Al on Ga's site near the interface of amorphous Al2O3 on amorphous InGaZnO4, 2.2 Å into the amorphous InGaZnO4 from interface 1, at a site bonded to 5 O, Fermi level at the VBM of amorphous InGaZnO4, against fcc Al and α-Ga | HSE (remark: one site in one model; includes a wider rearrangement of the stack; a hybrid's energy for a metal is a doubtful reference; not checked against measurements) | defect formation energy E_f for q = +2 -5.65 eV | defect formation energy E_f for q = +1 -3.77 eV
Hf(MeCp) adsorbed on Hf/N-terminated HfN(100) | RPBE//rev-vdW-DF2 (remark: the same calculation in rev-vdW-DF2 missed its lab check) | formation energy E_f with respect to solid hafnium and gaseous CH₄ and H₂ 7.04 eV
V_O near the a-La₂O₃/a-SiO₂ interface, depth 2.4 Å from interface 1 into amorphous La₂O₃, site bonded to 3 La, EF at VBM(a-La₂O₃), relative to gas-phase O₂ molecules | HISS (remark: one site in one model; not checked against measurements) | defect formation energy E_f for q = +1 1.47 eV | defect formation energy E_f for q = 0 5.85 eV | defect formation energy E_f for q = -1 10.70 eV
Al vacancy close to the SiO₂/Al₀.₂₅Ga₀.₇₅N interface for the two polar orientations of Al₀.₂₅Ga₀.₇₅N, 3.9 Å into the Al0.25Ga0.75N from interface 2, the N face, (000-1), of Al0.25Ga0.75N against SiO2, at a site bonded to 4 N, Fermi level at the VBM of Al0.25Ga0.75N, against fcc Al | r²SCAN (remark: one site in one model; the defect moves or rebonds away from this site; not converged with the cell's size; not checked against measurements) | defect formation energy E_f for q = +4 8.84 eV | defect formation energy E_f for q = +3 8.30 eV | defect formation energy E_f for q = +2 8.94 eV
CH3CH2CH adsorbed on Al/Cu-terminated θ-CuAl2(101) | RPBE//rev-vdW-DF2 (remark: the same calculation in rev-vdW-DF2 missed its lab check) | ΔE_form (ref. CH₄(g) and H₂(g)) 3.17 eV
atomic N adsorbed on Rh(111) precovered with 1.9 acac per nm², 1.57 nm² cell, acac: acetylacetonate | optB88-vdW//rev-vdW-DF2 (remark: the same calculation in rev-vdW-DF2 missed its lab check on clean surfaces) | ΔE_form (ref. NH₃(g) and H₂(g)) 0.35 eV
interstitial H near the interface of SiO2 on relaxed Si0.25Ge0.75(001), 1.2 Å into the amorphous SiO2 from interface 2, bonded to 1 Ge at charge +1, bonded to 1 Si at charge -1, Fermi level at the VBM of Si0.25Ge0.75, against H2 molecules | HISS (remark: one site in one model; not checked against measurements) | defect formation energy E_f for q = +1 0.93 eV
interstitial H near the Si₂N₂O/Si(001) interface, 1.0 Å from interface 1 into the Si, 1×Si bonds at Q = +1, 1×Si bonds at Q = -1, EF at Si valence-band top, chemical potential from the isolated H₂ molecule | HSE (remark: one site in one model; its depth differs with its charge; not checked against measurements) | defect formation energy E_f for q = -1 2.11 eV
CH₃O adsorbed on Ir(211) with an F precoverage of 12.8 nm⁻², 1.09 nm² surface supercell | r²SCAN+rVV10//rev-vdW-DF2 (remark: the same calculation in rev-vdW-DF2 missed its lab check on clean surfaces; the layer rearranges into a higher form than its reference, and a lower one may exist) | formation energy E_f with respect to gaseous CH₄, H₂O and H₂ 0.92 eV | change in E_ads with respect to the pristine surface (positive = less strongly bound) 0.71 eV
AlH(N(CH₃)₃) on the Al-terminated NiAl(100) surface | rev-vdW-DF2 (remark: this method missed its lab check) | formation energy referenced to solid Al and gas-phase CH₄, NH₃ and H₂ 0.74 eV
oxygen interstitial defect in a-Ga-Zn-O, Ga/Zn = 1/1, site that relaxes to a peroxide ion in charge state 0, with one O bonded to two Ga at 1.92 and 1.93 Å and the second O to two Zn at 2.04 and 2.13 Å, EF = E_CBM, μ referenced to ½O₂ | HSE06 (relaxed in HSE06) (remark: a learned potential made the glass; not checked against measurements, and a related check on crystals missed; one site in one model; may include the glass's own relaxation; a lower form of another sort isn't counted) | E^f (q = -1) 0.20 eV
V_Ga close to the coherent Al₀.₂₅Ga₀.₇₅N/GaN(0001) heterointerface, Al₀.₂₅Ga₀.₇₅N strained to GaN, d = 3.6 Å into GaN from interface 1, the (0001) (Ga-polar) face of GaN against Al₀.₂₅Ga₀.₇₅N, 4-fold N coordination, Fermi level at the GaN valence-band maximum, vs. α-Ga | HISS (remark: one site in one model; a hybrid's energy for a metal is a doubtful reference; not checked against measurements) | defect formation energy E_f for q = 0 8.01 eV | defect formation energy E_f for q = -1 9.78 eV | defect formation energy E_f for q = -2 12.06 eV | defect formation energy E_f for q = -3 14.76 eV
SiH2I adsorbed on Si-terminated TaSi2(10-12) precovered with 9.2 Cl per nm², 1.53 nm² cell | rev-vdW-DF2 (remark: this method missed its lab check on clean surfaces; the surface itself rearranges; the layer rearranges into a higher form than its reference, and a lower one may exist; the layer has a lower arrangement that the search missed; may include a further rebuilding of the surface; the layer is metastable) | formation energy E_f with respect to gaseous SiH₄, HI and H₂ -0.32 eV | change in E_ads with respect to the pristine surface (positive = less strongly bound) 1.45 eV
Mo(PF₃)₅ adsorbed on Mo(110) with an I precoverage of 3.4 nm⁻², 1.75 nm² surface supercell | rev-vdW-DF2 (remark: this method missed its lab check on clean surfaces; an adsorbed state may be short-lived) | formation energy referenced to solid Mo and gas-phase HF, PH₃ and H₂ -11.10 eV
substitutional gallium (Ga_Al) near the interface in an amorphous Al₂O₃-on-In₃GaZn₂O₈ stack, both layers amorphous, 0.3 Å into the amorphous In3GaZn2O8 from interface 1, at a site bonded to 5 O, Fermi level at the VBM of amorphous In3GaZn2O8, against α-Ga and fcc Al | HSE (remark: one site in one model; a hybrid's energy for a metal is a doubtful reference; not checked against measurements) | defect formation energy E_f for q = 0 2.87 eV
PF adsorbed on Co/Si-terminated CoSi2(110) | rev-vdW-DF2 (remark: this method missed its lab check) | formation energy E_f with respect to gaseous HF, PH₃ and H₂ -1.03 eV